Computed values

Task: estimate the LDA result for a Mn dopant on a Cd site (Mn<sub>Cd</sub>) in cadmium diarsenide in I4<sub>1</sub>22, #98 (1 in every 16 substituted).
Answer: net μ<sub>spin</sub> per cell 5 μ_B and highest spin moment of any atom 4.318 μ_B

Task: estimate the PBEsol result for the CoNiZnGe (110) surface in F-43m, #216 (slab thickness = 8.1 Å).
Answer: workfunction 4.87 eV

Q: What does r2SCANh give for AgAsO<sub>3</sub> in R-3, #148?
A: The calculated largest eigenvalue gap in the neighborhood of the Fermi level is 1.901 eV and the calculated HOMO-LUMO gap is 1.901 eV.

Q: What does r²SCAN give for the (100) surface of WRuO4 in Cmmm (10.2 Å film)?
A: The specific surface energy is 1.82 J/m2.

Task: estimate the PBEsol result for the MgSc<sub>2</sub>Ni (110) surface in P4/mmm, #123 (slab thickness = 6.8 Å).
Answer: calculated bandgap energy 0.00 eV

Q: What does rVV10 give for a sheet of NbWS2Se2 in C2/m (2 layers)?
A: The workfunction is 5.69 eV.

Q: What does PBEsol give for Ge<sub>6</sub>C in C2/m, #12?
A: The DOS within ~0.4 eV of E<sub>F</sub> is 0.083 states/eV per atom.

Q: What does rVV10 give for a sheet of Mn<sub>2</sub>CoO<sub>6</sub> in C2/m, #12 (1L) (remark: not the ground state)?
A: The cleavage energy E<sub>cl</sub> is 0.42 J/m2.

Task: estimate the HSE06 result for a neutral Si monovacancy (V<sub>Si</sub>) (site 4 of 4) in Sn<sub>2</sub>Si<sub>4</sub>C<sub>3</sub>Ge<sub>3</sub> in P1, #1 (24 atoms/cell).
Answer: DOS within ~0.4 eV of E<sub>F</sub> 0.138 states/eV per atom

Task: estimate the HSE06 result for the (100) surface of SrAgTeF in P4/nmm (10.7 Å film).
Answer: IP 3.71 eV

Task: estimate the HISS result for Ca<sub>2</sub>RhPd<sub>3</sub>Ge<sub>4</sub> in P-4m2, #115.
Answer: DOS within ~0.4 eV of E<sub>F</sub> 0.329 states/eV per atom

Q: What does r2SCAN+D3(BJ) give for a sheet of NbSeTe in R3m (2 layers)?
A: The cleavage energy E<sub>cl</sub> is 0.50 J/m2.

Q: What does HSE06 give for a neutral In monovacancy (V<sub>In</sub>) in a sheet of InNbO<sub>3</sub> (30 atoms/cell)?
A: The calculated HOMO-LUMO gap is 1.659 eV and the net μ<sub>spin</sub> per cell is 1 μ_B.

Q: What does r2SCAN+SOC give for the RhPt<sub>3</sub> (11-20) surface in R-3m, #166 (slab thickness = 4.1 Å)?
A: The workfunction is 5.07 eV.

Task: estimate the HSE06 result for the K<sub>2</sub>Na<sub>2</sub>HgAs<sub>2</sub> (11-20) surface in R-3m, #166 (slab thickness = 13.3 Å).
Answer: E<sub>vac</sub> − E<sub>CBM</sub> 2.48 eV

Task: estimate the HSE06 result for a Co dopant on a Pt site (Co<sub>Pt</sub>) (4-fold site) in diplatinum silicide in P31m, #157 (1 in every 18 substituted).
Answer: substitution energy E<sub>sub</sub> 1.36 eV

Q: What does PBEsol give for a neutral La monovacancy (V<sub>La</sub>) in La<sub>2</sub>CoCrO<sub>6</sub> in R-3, #148 (40 atoms/cell)?
A: The mean radial displacement of the defect's first coordination shell (positive outward) is 0.135 Å and the largest displacement magnitude among host-lattice atoms is 0.178 Å.

Q: What does PBEsol give for Pt<sub>2</sub>CuZn in R-3m, #166?
A: The C<sub>13</sub> is 161.5 GPa, the C<sub>33</sub> is 335.6 GPa, the C<sub>44</sub> is 61.76 GPa, the ν<sub>VRH</sub> is 0.349, the polycrystalline longitudinal elastic wave velocity v<sub>l</sub> is 4.445 km/s and the shear sound speed (polycrystalline) is 2.143 km/s.

Q: What does PBEsol give for an Al dopant on a Ga site (Al<sub>Ga</sub>) in Pd<sub>5</sub>GaP in P4/mmm, #123 (1 in every 4 substituted)?
A: The DOS within ~0.4 eV of E<sub>F</sub> is 0.178 states/eV per atom.

Q: What does HSE06 give for the (100) surface of Ta4Cr in I4/m (7.2 Å film)?
A: The calculated bandgap energy is 0.00 eV.

Q: What does AM05 give for the (11-20) surface of RbNaPb2As2 in P3m1 (6.4 Å film)?
A: The E<sub>vac</sub> − E<sub>CBM</sub> is 2.69 eV.

Q: What does PBEsol give for the Ba<sub>6</sub>Pd<sub>2</sub>Zn (11-20) surface in P-31m, #162 (slab thickness = 11.8 Å)?
A: The DOS within ~0.2 eV of E<sub>F</sub> is 0.758 states/eV per atom.

Q: What does rVV10 give for neutral antisite Se on the Sb sublattice (Se<sub>Sb</sub>) in Sn<sub>2</sub>Sb<sub>2</sub>Se<sub>5</sub> in P-3m1, #164 (36 atoms/cell)?
A: The calculated HOMO-LUMO gap is 0.000 eV.

Q: What does PBEsol give for Au<sub>2</sub>CuAgGe<sub>8</sub>P<sub>8</sub> in P2, #3?
A: The calculated bandgap energy is 0.00 eV.

Task: estimate the PBEsol result for K4AuCuAs2 in C2/m.
Answer: electron effective mass 0.36 mₑ

Task: estimate the HSE06 result for Ag<sub>2</sub>SnSe<sub>2</sub>Te in Cmc2<sub>1</sub>, #36.
Answer: formation energy per atom -0.28 eV atom⁻¹

Task: estimate the PET-MAD-S 1.6 (machine-learned potential) result for La4Cu6ZnCdSn8 in I-42m.
Answer: formation energy per atom -0.49 eV atom⁻¹

Q: What does r2SCAN+D3(BJ) give for Zr<sub>4</sub>TeS<sub>7</sub> in Cm, #8?
A: The mass density is 4.086 g/cm^3, the mean NN distance is 2.586 Å, the lattice parameter along the a axis is 25.28 Å, the b is 3.709 Å, the cell length c is 6.419 Å and the conventional unit cell angle β is 104.5 degrees.

Task: estimate the PET-OMat-S+D3(BJ) (machine-learned potential) result for InGaSSe<sub>2</sub> in R3m, #160.
Answer: VRH shear modulus G 17.50 GPa, Hill-averaged Young's modulus 44.50 GPa, C<sub>11</sub> 91.83 GPa, C<sub>12</sub> 32.25 GPa, C<sub>13</sub> 14.75 GPa and C<sub>33</sub> 31.65 GPa

Task: estimate the r²SCAN result for Ga substituting for Pt (site 4 of 4) in Pt9CuSn2 in P4/mmm (1 in 18).
Answer: DOS within ~0.4 eV of E<sub>F</sub> 0.518 states/eV per atom

Q: What does r²SCAN give for a Li dopant on a Ga site (Li<sub>Ga</sub>) in Ba<sub>3</sub>Ga<sub>2</sub>Al<sub>3</sub> in P6<sub>3</sub>/mmc, #194 (1 in every 8 substituted)?
A: The lattice parameter along the a axis is 5.986 Å, the cell length c is 14.69 Å, the ⟨d<sub>NN</sub>⟩ (dopant site, 3-fold coordination) is 2.689 Å and the ΔV<sub>atom</sub>/V<sub>atom</sub> is 1.049 %.

Task: estimate the MACE-MPA-0 (machine-learned potential) result for the BaMg<sub>2</sub>AgGa (100) surface in I4mm, #107 (slab thickness = 4.7 Å).
Answer: specific surface energy 0.60 J/m2